DFT results

wurtzite GaN [P63mc], Al on Ga's site next to F on N's site, charge +1, spin 1/2, about Cs symmetry, nucleus: Ga with 3 N at 1.94 Å, with the most spin | PBEsol on HSE06 geometries (remark: this charge is never the stable one; the isotropic part lacks core polarization) | isotropic ⁶⁹Ga hyperfine coupling a 1284 MHz | axial ⁶⁹Ga hyperfine coupling b (A∥ = a + 2b) 67.6 MHz